Calculated properties

1. Tl$_{2}$Ga$_{2}$SbBi$_{3}$ (Pm, monoclinic), -2.4% biaxial strain in the (001) plane: PBEsol lattice constant a 4.338 Å, lattice constant b 4.325 Å, lattice constant c 11.98 Å, density 9.713 g/cm³, mean distance to the nearest neighbour 2.966 Å, shortest distance from Ga to its first shell of neighbours 2.785 Å
2. RuNiSi$_{2}$ (P2$_{1}$, monoclinic), -2% uniaxial strain along [010]: r2SCAN lattice constant a 4.594 Å, lattice constant b 4.520 Å, lattice constant c 4.602 Å, density 7.504 g/cm³, mean distance to the nearest neighbour 2.368 Å, shortest distance from Ni to its first shell of neighbours 2.356 Å